Zr₂InN (P6₃/mmc) by r²SCAN -> r2SCAN resistivity of a square wire of width 8 nm at 300 K, including any spin-orbit correction 48.5 μΩ cm, r2SCAN Drude scattering time τ of electrons at 300 K, including any SOC correction 11.1 fs, ρ_ph(77 K) from Ziman's resistivity formula 4.00 μΩ cm, ω_p (r2SCAN + SOC correction, if any) 3.74 eV, d ln ρ_e-ph/dT at T = 300 K (r2SCAN, SOC-corrected where applicable) 0.395 % per K, resistivity along the most resistive direction divided by that along the least resistive (r²SCAN, any spin-orbit correction included) 1.10
β-Ag₂MoO₄ by Boltzmann equation in r²SCAN -> mean phonon Γ/ω (r2SCAN, 300 K) 15.5 %
YOsB₂(011) slab (Pnma) by r²SCAN -> E_vac − E_F 2.35 eV
Zr₂Fe₃Si(0001) slab (P6₃/mmc) by r²SCAN -> E_vac − E_F 3.55 eV
MgGa₂PbAs₄(114) slab (I-42m) by r²SCAN+rVV10 (remark: may be polar) -> surface energy σ 0.79 J/m^2
AlSiCN (P3m1) by r²SCAN -> calculated density 3.24 g/cm^3, energy relative to the most stable decomposition products 38 meV/atom, atomization energy per atom 6.09 eV atom⁻¹
TiVGeC(0001) slab (P6₃mc) by r²SCAN -> surface energy σ 2.39 J/m^2
Cu₂HgSiSeS₃ (Cm) by r²SCAN's bands fitted to HSE06's (with spin-orbit coupling) -> HSE06+SOC band gap of the bands used 1.46 eV
CaY₂Te₄ (Pnma) by r²SCAN -> incompressibility 43 GPa
Mg₃Hg₂Se₅ (I-4m2) by ensemble Monte Carlo (on r²SCAN's valleys corrected by HSE06) -> transient electron drift velocity averaged over the initial 50 nm at 100 kV/cm 2.42 10⁷ cm/s, drift velocity of electrons in an electric field of 100 kV/cm 1.18 10⁷ cm/s
Ba₄Nb₂WO₁₂ (R3m) by r²SCAN -> calculated density 6.78 g/cm^3, energy relative to the most stable decomposition products -2 meV/atom, atomization energy per atom 6.42 eV atom⁻¹
Cs₂LiAl₃F₁₂ (R-3m) by a fit to the RPA's screening (on r²SCAN's bands) -> inverse screening radius 1.43 Å⁻¹